Simulation summary

Ca2SnO4 [Pbam], (100) surface, 11.5 Å film; HSE12s; electron affinity χ: 3.5 eV
Cs2Au4AsP [Amm2]; HSE06; ρ: 7.189 g/cm3; average nearest-neighbour interatomic distance: 2.719 Å; lattice parameter a: 7.708 Å; lattice constant b: 4.677 Å; cell length c: 14.86 Å; P–neighbour distance averaged over the 4 closest atoms: 2.372 Å
Y3Sc2In2N7 [No. 160], point defect Ti_Y (site 1 of 3), 1-in-9 replacement; HSE06; computed largest eigenvalue gap in the neighborhood of the Fermi level: 1.530 eV; computed energy gap between occupied and unoccupied states: 0.000 eV
Mg2Cd2ZnS5 [Imm2], Cl substituting for S (site 5 of 5), 1 in 15; r2SCAN; ΔE_sub: 1.3 eV
CaY8 [I4/mmm], (110) surface, 7.5 Å film; LDA; work function: 2.2 eV
Ta5WAl2C4 [P-3m1], neutral Ta vacancy (site 3 of 3), 48-atom cell; HSE06; N(E) within ~0.4 eV of E_F: 0.301 states/eV per atom
CrCuAl2 [No. 123], neutral point defect Cu_Al, 32-atom supercell, elemental reference states; r2SCAN+rVV10; formation enthalpy: 0.7 eV
TiSnSSe3 [Cm], sheet, 1 layer; optB88-vdW; N(E) within ~0.2 eV of E_F: 0.236 states/eV per atom
enargite-type Cu3SbS4, point defect Pb_Cu (site 1 of 2), 1-in-12 replacement; HSE06; N(E) within ~0.4 eV of E_F: 0.317 states/eV per atom
Hf3AuN [No. 221]; PBEsol; bulk modulus K: 188 GPa
Nb3Al2C [P4132], Ga substituting for Al, 1 in 8; HSE06 (remark: doubtful: it includes the strain energy of another functional's geometry); ΔE_sub: 0.0 eV
Ag3AsO3 [R3c]; r2SCAN+D4; electron effective mass: 1.00 m_0
Ba3LaO4 [No. 12]; SevenNet-0 (machine-learned potential) (remark: without LO-TO splitting); maximum zone-center phonon frequency (no LO-TO splitting): 306 cm^-1
In2SnS5 [P1], Al substituting for In (site 1 of 2), 1 in 8; HSE06; lattice parameter a: 6.368 Å; lattice constant b: 6.473 Å; cell length c: 6.820 Å; avg. dopant–NN distance (4 neighbors): 2.281 Å; relative variation of the volume per atom: -2.138 %
LaBiO2Se [No. 11], (010) facet, 4.1 Å slab; mTASK; ionization potential: 4.5 eV
LaIr2PdAl4 [No. 166], (10-10) facet, 6.1 Å slab; r2SCAN; N(E) within ~0.2 eV of E_F: 0.552 states/eV per atom
CdInPSe [R3m]; WC; volume: 27 Å^3/atom
Pd8PtTe6 [Cm], close pair; HISS; N(E) within ~0.4 eV of E_F: 0.413 states/eV per atom
HfMoSb4 [Cm], Sn substituting for Sb (next to 3 Hf and 2 Mo), 1 in 32; PET-MAD-S 1.6 (machine-learned potential); ΔE_sub: 0.6 eV
W2NiB2 [No. 71], point defect C_B, 1-in-14 replacement; PET-MAD-S 1.6 (machine-learned potential); ΔE_sub: 2.2 eV
Ag4ZnIn2 [C2/m]; r2SCAN; minimum interatomic distance: 2.664 Å
FeCo4Ni7 [No. 2], (001) facet, 6.0 Å slab; LDA; work function: 5.2 eV
D019 WIr3, point defect In_W, 1-in-6 replacement; HSE06; N(E) within ~0.4 eV of E_F: 0.334 states/eV per atom
Sr2Cu4GaSn3 [No. 115]; TM; N(E) within ~0.4 eV of E_F: 0.431 states/eV per atom